First-principles data

| formula | theory | shortest Ru–Al bond length between adsorbate and surface [Å] | nearest-neighbor distance from adsorbate Ru to surface Ru [Å] | shortest C–Ru bond length between adsorbate and surface [Å] | shortest C–Al bond length between adsorbate and surface [Å] | shortest O–Al bond length between adsorbate and surface [Å] | shortest Cl–Al bond length between adsorbate and surface [Å] |
|---|---|---|---|---|---|---|---|
| surface-bound RuCl2(CO)2 on aluminum-terminated RuAl(100) | rev-vdW-DF2 | 2.44 | 3.08 | 2.12 | 2.17 | 2.04 | 2.26 |